Simulation summary

crystal, space group, case, method, remark, result
cation-codoped polar orthorhombic HfO2 containing Y (12.5% of cation sites) and Nb (12.5% of cation sites), -, "stress-free, one quasi-random Hf24Y4Nb4O64 cell", r2SCAN+rVV10, -, effective coordination number of O 3.3; mean bond length of O 2.126 Å
amorphous In-Ga oxide (In:Ga = 1:1), -, "In atom (bonded to 5 O; to 6 O without the defect; 2.72 Å from the defect) at interstitial H (charge +1; as a hydroxyl; nearest metals In at 2.7 Å, In at 2.7 Å, In at 2.7 Å, Ga at 3.0 Å and In at 3.3 Å)", DFT-r2SCAN, "not checked against measurements; a learned potential made the glass; without the cell's charged background, about 0.2 eV higher per unit of positive charge; with the core hole its sign may differ", initial-state In 1s binding-energy shift (relative to its element's mean in the defect-free film) 0.39 eV; initial-state In 1s binding-energy shift (relative to the same atom without the defect) 0.13 eV
CH3C* dissociation into CH3* and C* on Mo(111), -, -, rev-vdW-DF2, not checked against measurements, reaction energy (each species adsorbed separately) 0.07 eV
gas-phase electron-impact dissociative ionization e + CoOI → CoI⁺ + O + 2e, -, -, CCSD(T)//ωB97X-D3(BJ), not checked against measurements; a large triples correction, thermochemical threshold energy at 0 K 12.66 eV
"(Mg, Mo)-codoped t-ZrO2 (P42/nmc) with dopants on 3.12% and 3.12% of cation sites, respectively", -, "stress-free, one quasi-random Zr30MgMoO64 cell", DFT-HSE06, not checked against measurements, shortest edge of the pseudocubic cell 5.074 Å; middle edge of the pseudocubic cell 5.077 Å; longest edge of the pseudocubic cell 5.201 Å
"a single Cl adatom on bare NiSi(010), in the setting Pnma, whose b is the shortest axis", -, -, r2SCAN+rVV10, "not checked against measurements; probably depends on the cell's size; the thin slab distorts; the surface is metastable, as it has a lower form", adsorption energy from the free atom (negative if bound) -3.874 eV
amorphous InGaZnO4 with a low mass density of 5.53 g cm⁻³, -, "O atom (neighbours Ga at 1.85 Å (which has 4 O), In at 2.08 Å (5 O), In at 2.09 Å (5 O)), defect-free, quenched sample 3", r2SCAN ΔSCF, not checked against measurements; a learned potential made the glass, core-level O 1s binding-energy shift (relative to its element's mean in the defect-free film) 0.02 eV
gaseous FeBr2(CO), -, name: dibromo(carbonyl)iron, binary-encounter-Bethe (BEB) theory on Hartree-Fock orbitals with an ωB97M-V threshold, not checked against measurements; its ionization threshold is unsure; Hartree-Fock's electronic state may differ from DFT's, "electron-impact ionization rate coefficient (Maxwellian electrons, kT = 2 eV) 4.4e-16 m³/s; electron-impact ionization rate coefficient (Maxwellian electrons, kT = 3 eV) 3.5e-15 m³/s; electron-impact ionization rate coefficient (Maxwellian electrons, kT = 5 eV) 2.2e-14 m³/s; electron-impact ionization rate coefficient (Maxwellian electrons, kT = 10 eV) 1e-13 m³/s"
gaseous NiCl2(SMe2), -, name: dichloro(dimethyl sulfide)nickel, binary-encounter-Bethe (BEB) theory on Hartree-Fock orbitals with an ωB97M-V threshold, not checked against measurements; its ionization threshold is unsure; Hartree-Fock's electronic state may differ from DFT's, total electron-impact ionization cross section at 70 eV 17.4 Å²; total electron-impact ionization cross section at 100 eV 17.0 Å²; total electron-impact ionization cross section at 200 eV 13.6 Å²; total electron-impact ionization cross section at 500 eV 8.20 Å²; total electron-impact ionization cross section at 1000 eV 5.04 Å²
B substituting for Al at the 180° domain wall on (10-10) in wurtzite AlN, -, "the zigzag inversion boundary IDB*, at +4% biaxial strain across the polar axis, charge 0, one defect per 94 Å² of wall, wall moving held flat", LDA on r2SCAN+rVV10 geometries, not checked against measurements; the path didn't fully converge, barrier for the wall to step through the defect (easier direction) 1.751 eV; barrier for the wall to step through the defect (harder direction) 1.811 eV; highest overall climb for the wall to pass the defect (easier direction) 1.880 eV; highest overall climb for the wall to pass the defect (harder direction) 1.881 eV
AlN, -, "Al vacancy paired with a B atom occupying an Al lattice site (V_Al–B_Al), in its lowest form at each charge", DD-r2SCAN, not checked against measurements, transition level above valence band (-1/-2) 2.97 eV; pressure coefficient of the transition level's height above the valence band (-1/-2) 10 meV/GPa; pressure coefficient of the transition level's depth below the conduction band (-1/-2) 33 meV/GPa
N at the Σ5 (210)[001] symmetric tilt grain boundary in fcc Ir, -, 1.21 solute atoms per nm², DFT-r2SCAN, this method missed its lab check, segregation energy from its most stable site in bulk Ir (negative if bound) (most stable site) -1.22 eV
W at the Σ5 (210)[001] symmetric tilt grain boundary in fcc Rh, -, "substituting for Rh, 3.1 solute atoms per nm²", PBEsol + Landauer transport, the same calculation in r2SCAN missed its lab check on pure metals' clean boundaries; may not be converged, specific resistance added to the clean boundary's 0.153 fΩ m²; specific resistance 0.471 fΩ m²; mean electron reflection probability 52.4 %; Landauer conductance per area 1.114 ×10¹⁵ S/m²
Si(100)-(2×1) with H-Si-Si-H surface dimers (one H per dimer atom), -, "reaction Si-H* + SiHCl3 → Si-SiHCl2* + HCl, 1.18 nm² cell", r2SCAN+rVV10, not checked against measurements, reaction energy (from the separated reactants to the adsorbed products) 0.45 eV; reaction energy (from the separated reactants to the separated products) 0.60 eV; desorption energy of the gaseous product 0.15 eV
"nickel-doped HfO2 in the polar Pca2_1 phase, Ni on 3.12% of cation sites with compensating V_O on 1.56% of O sites", -, "stress-free, one quasi-random Hf31NiO63 cell, uniform polarization reversal with oxygen crossing the cation planes, through Pbcm", DFT (LDA), the same calculation in r2SCAN+rVV10 missed its lab check; real films switch at far lower fields, intrinsic coercive field from the path's steepest slope (forward) 17.5 MV/cm; intrinsic coercive field from the path's steepest slope (backward) 17.5 MV/cm
GaAs, F-43m, "ordered Sb-for-As substitution (1 per 4 As sites), neutral Ga4As3Sb cell of symmetry P-43m, in shear on (111) along [11-2], other stresses relaxed", DFT-r2SCAN, -, strain normal to the plane (at 21% shear strain) 0.2 %; strain normal to the plane (at 24.5% shear strain) 0.1 %; strain normal to the plane (at 28% shear strain) 0.0 %; strain normal to the plane (at 31.5% shear strain) -0.3 %; strain normal to the plane (at 35% shear strain) -0.7 %; strain normal to the plane (at 38.5% shear strain) -1.0 %
alpha-Al2O3, R-3c, "Rh on Al's site, net spin 0 μB at charge 0 and 1 μB at charge -1", HISS, such values missed their lab check, emission width at 0 K (hole capture at charge -1) 0.81 eV
gas-phase dissociative electron attachment e⁻ + Me2CO → CH3C(O)CH2⁻ + H, -, parent molecule: acetone, CCSD(T)//ωB97X-D3(BJ), not checked against measurements, thermochemical threshold energy at 0 K 2.38 eV
"model SiOCH: methylated a-SiO2, 2.8 Si-CH3 nm⁻², 1.4 OH nm⁻²", -, "(ethylcyclopentadienyl)(pyrrolyl)ruthenium adsorbed on a full inhibitor layer of bis(dimethylamino)dimethylsilane (bound by SiMe2(NMe2)2 + H* → SiC4H12N* + C2H7N; 0.7 per nm²), 1.45 nm² cell, gas at 10 Pa", transition-state theory on r2SCAN+rVV10, not checked against measurements; one patch of a glass that a learned potential made; the slab may have a lower form; with estimated vibrations, "log10 of the equilibrium fractional coverage by the intact molecule, ignoring reactions (250 °C) -8.2"
amorphous phase of In-Ga-Zn-O with 2:1:1 cation stoichiometry, -, "O atom (bonded to 3 In at 2.06 to 2.20 Å), defect-free, quenched sample 5", HSE06 on r2SCAN geometries, such values missed their lab check; a learned potential made the glass, quadrupole coupling C_Q of ¹⁷O 3.78 MHz
BSG oxide with a 4:15 B-to-Si atomic ratio (simulation cell Si30B8O72), -, "reaction Si-O + H2O → Si-OH + H-O of one molecule with one Si-O bond, lowest found in a search over such bonds", r2SCAN on r2SCAN+rVV10 geometries, "barely checked against measurements; the glass is a bond-switching model; probably about 0.2 eV too low, to judge by coupled cluster on molecules", transition-state energy (relative to the free gas and the empty glass) 0.55 eV
reaction GaH(NH2)(g) → Ga(NH2)(g) + H(g), -, -, r2SCAN-D4//ωB97X-D3(BJ), not checked against measurements, bond dissociation energy at 0 K 1.44 eV
wurtzite-type GaN with magnesium substituted on 8.33% and hafnium on 8.33% of the cation sites, -, "stress-free, one quasi-random Ga40Mg4Hf4N48 cell, single domain", DFT-r2SCAN, the same calculation in r2SCAN+rVV10 missed its lab check, "piezoelectric constant d33 5.1 pm/V; piezoelectric constant d31 -2.2 pm/V; piezoelectric constant d15 -3.1 pm/V; piezoelectric constant d33,f of a clamped film (along c) 3.66 pm/V"
the gas-phase dissociative electron attachment e⁻ + ZrBr2 → ZrBr⁻ + Br, -, -, PBE0-D3(BJ)//ωB97X-D3(BJ), not checked against measurements, thermochemical threshold energy at 0 K 3.63 eV
sulfur replacing one aluminum atom in the outermost layer of the (110) surface of CoAl terminated by aluminum and cobalt, -, -, BEEF-vdW on rescaled rev-vdW-DF2 geometries, the same calculation in rev-vdW-DF2 missed its lab check on pure metals, "substitution energy (S taken from gaseous H2S minus H2, Al returned to solid Al) 0.41 eV; segregation energy (from the like site 4.1 Å deep, negative if this site is favored) -2.22 eV"
the aqueous cleavage of the Hf-O bond of Hf(OH)3-OSi(OH)3 (a cluster model of a silicate of Hf) by OH⁻, -, "3 further explicit waters, etchant at 1 mol/L, hydrolysis", B3LYP-D4/C-PCM, "this method missed its lab check; the metal has fewer neighbors than in many solids, so may react far more easily than its film; the metal may hold too few waters; ωB97M-V's barriers on metals are below measured ones; forms with a further bridge, which can be much lower, were left out", Gibbs energy rise at 25 °C (between the two points that set ωB97M-V's barrier) 45.4 kJ/mol
one Pt atom on a free-standing InSe monolayer missing one Se atom from its upper face, -, -, r2SCAN+rVV10, "not checked against measurements; a trap on the path costs more to leave; from below, a trap on the path costs more to leave", barrier to pass through the sheet from where it lands (from above) 2.23 eV; barrier to pass through the sheet from where it lands (from below) 0.49 eV
a-Ga-Zn-O (cation ratio Ga:Zn = 1:2), -, "O atom (bonded to 1 Ga and 3 Zn; 3.56 Å from the defect) at interstitial H (charge +1; as a hydroxyl; nearest metals Zn at 2.5 Å, Zn at 2.7 Å, Zn at 2.8 Å, Ga at 2.8 Å and Ga at 3.1 Å)", LAK on r2SCAN geometries, such values missed their lab check; a learned potential made the glass; includes a lasting rearrangement of the glass, quadrupole coupling C_Q of ¹⁷O 1.88 MHz
bare C54-TiSi2(001), -, "reaction [C5H4N]* + Ru(tmm)(CO)3 → [C5H4N]Ru(tmm)(CO)2* + CO (Ru(tmm)(CO)3 = tricarbonyl(trimethylenemethane)ruthenium) at a full inhibitor layer of pyridine (bound by pyridine → C5H4N* + H*; 3.8 per nm²), less one molecule per cell,, 1.57 nm² cell", optB88-vdW//r2SCAN+rVV10, "not checked against measurements; a structure isn't fully relaxed; from a constrained structure, not a true saddle; the slab has a lower form; the true top may be higher", transition-state energy (relative to the separated reactants) 1.67 eV; activation barrier (from the adsorbed state) 2.50 eV
a-Ga-Zn-O (cation ratio Ga:Zn = 1:1), -, "O atom (bonded to 2 Ga and 1 Zn; 3.30 Å from the defect) at an O vacancy (charge +2; the missing O was bonded to 1 Ga and 3 Zn; nearest metals Ga at 2.5 Å, Zn at 2.6 Å, Zn at 2.7 Å, Zn at 2.8 Å and Ga at 3.6 Å)", LAK on r2SCAN geometries, "such values missed their lab check; a learned potential made the glass; includes a lasting rearrangement of the glass; the sign means little, as η is near 1", quadrupole coupling C_Q of ¹⁷O -4.30 MHz
"freestanding (100)-oriented HfO2 thin film 6 cation layers thick, cut from the ferroelectric orthorhombic Pca2_1 phase", -, "polar axis c, 1×2 cell, bare, doped with 2 N for O and 1 O vacancy per 51 Å² cell, dopants in the middle layers", PBEsol on r2SCAN+rVV10 geometries, not checked against measurements; the doped film is only metastable, solution energy (taking up NH3 and giving off H2O) 3.055 eV per N; magnitude of the change on doping in the vacuum-level step 0.14 eV
single Li atom on freestanding 1H-phase WSe2 monolayer with two Se vacancies on opposite faces at nearest sites, -, -, r2SCAN+rVV10, this method missed its lab check, "binding energy (at its deepest site, against the free atom, positive if bound) 2.22 eV; energy relative to bulk Li (at its deepest site) -0.60 eV; energy relative to an adatom on the pristine sheet (at its deepest site) -1.02 eV"